Computed values

Within DFT-PBEsol, Ni-site Ru in L12 NiPt<sub>3</sub> (1 in 8) is found to have an electronic DOS in a window of about ±0.4 eV centered on the Fermi energy of 1.444 states/eV per atom, a near-E<sub>F</sub> spin polarization of -22.62 % and a max. atomic spin moment m<sub>s</sub> of 0.839 Bohr magnetons.
Within PW91, trigonal PdPt<sub>3</sub>Hg<sub>2</sub>Te<sub>6</sub> (space group #164) is found to have an electronic DOS in a window of about ±0.4 eV centered on the Fermi energy of 0.277 states/eV per atom and an alloy formation enthalpy from the P-3m1 parent compounds Pt<sub>2</sub>HgTe<sub>3</sub> and Pd<sub>2</sub>HgTe<sub>3</sub> of 0.586 meV/atom.
Within DFT-PBEsol, Co2Sb (space group P4/nmm) is found to have an electronic DOS in a window of about ±0.4 eV centered on the Fermi energy of 1.345 states/eV per atom, a near-E<sub>F</sub> spin polarization of -42.85 % and a max. atomic spin moment m<sub>s</sub> of 0.949 Bohr magnetons.
Ge substituting for Si (site 3 of 4) in TiTaSi4 (space group Amm2) (5% Ge) was studied in rev-vdW-DF2, where its electronic DOS in a window of about ±0.4 eV centered on the Fermi energy equals 0.408 states/eV per atom.
Within PBEsol+U, O-site F (site 1 of 2) in tetragonal Pb<sub>2</sub>TiRuO<sub>6</sub> (space group #87) (16.7% F) is found to have an electronic DOS in a window of about ±0.4 eV centered on the Fermi energy of 0.367 states/eV per atom, a near-E<sub>F</sub> spin polarization of -46.18 %, a cell spin magnetic moment of 0.974 Bohr magnetons and a max. atomic spin moment m<sub>s</sub> of 0.549 Bohr magnetons.
Within DFT-PBEsol, Fe-site Zn in rhombohedral Fe<sub>2</sub>O<sub>3</sub> (space group #167) (1 in 16) is found to have an electronic DOS in a window of about ±0.4 eV centered on the Fermi energy of 0.705 states/eV per atom, a near-E<sub>F</sub> spin polarization of -77.82 %, a cell spin magnetic moment of 16 Bohr magnetons and a max. atomic spin moment m<sub>s</sub> of 1.020 Bohr magnetons.
Within DFT (LDA), tetragonal Hf<sub>3</sub>Ge<sub>2</sub> (space group #127) is found to have an electronic DOS in a window of about ±0.4 eV centered on the Fermi energy of 0.651 states/eV per atom.
Within r²SCAN+SOC, a neutral Nb-on-Ta antisite defect in orthorhombic TaNbAl<sub>6</sub> (space group #65) (under -0.75% of biaxial strain in the (010) plane ({001} on the underlying tetragonal axes), 32-atom cell) is found to have an electronic DOS in a window of about ±0.4 eV centered on the Fermi energy of 0.133 states/eV per atom.
Within DFT-PBEsol, rhombohedral Ge<sub>3</sub>Si<sub>3</sub>C<sub>2</sub> (space group #160) is found to have an electronic DOS in a window of about ±0.4 eV centered on the Fermi energy of 0.185 states/eV per atom.
A neutral N vacancy in rhombohedral HfZrN<sub>2</sub> (space group #166) (28-atom cell) was studied in DFT-PBEsol, where its electronic DOS in a window of about ±0.4 eV centered on the Fermi energy equals 0.330 states/eV per atom.
Within DFT-PBEsol, neutral interstitial H in 1T-NbS<sub>2</sub> (space group #164) (under +1% of biaxial strain in the (0001) plane, 27-atom cell) is found to have an electronic DOS in a window of about ±0.4 eV centered on the Fermi energy of 0.367 states/eV per atom.
4Hb-TaSe<sub>2</sub> was studied in PBE+D3(BJ), where its electronic DOS in a window of about ±0.4 eV centered on the Fermi energy equals 0.535 states/eV per atom.
Within DFT-PBEsol, ScNbC2 (space group R-3m) is found to have an electronic DOS in a window of about ±0.4 eV centered on the Fermi energy of 0.175 states/eV per atom.
A neutral Si vacancy (next to 2 Si, 3 Ti and 4 Zr) in ZrTiSi2 (space group P21/m) (32-atom cell) was studied in DFT (LDA), where its electronic DOS in a window of about ±0.4 eV centered on the Fermi energy equals 0.508 states/eV per atom.
Within r²SCAN+rVV10, Si-site As (next to 4 Si) in tetragonal Si<sub>3</sub>C (space group #115) (under +1.2% of biaxial strain in the (001) plane, 1 in 24) is found to have an electronic DOS in a window of about ±0.4 eV centered on the Fermi energy of 0.085 states/eV per atom.
N-site C (next to 1 Hf, 2 Ti and 3 Zr) in monoclinic HfZr<sub>4</sub>Ti<sub>2</sub>N<sub>7</sub> (space group #8) (7.14% C) was studied in DFT-PBEsol, where its electronic DOS in a window of about ±0.4 eV centered on the Fermi energy equals 0.345 states/eV per atom.